A Zn atom (bonded to 4 O; 3.84 Å from the defect) at an O vacancy holding one H (charge -1; as H on metal; the missing O was bonded to 1 In and 2 Zn; nearest metals Zn at 1.9 Å, In at 2.2 Å, Zn at 2.4 Å, Ga at 3.0 Å and Zn at 3.5 Å) in non-crystalline InGaZnO<sub>4</sub> was studied in HSE06 on r2SCAN geometries (remark: such values missed their lab check; a learned potential made the glass; metals trap two of the electrons, and in HSE06 such forms are almost never as stable as charge +1), where its zinc-67 quadrupolar coupling C_Q equals 23.8 MHz.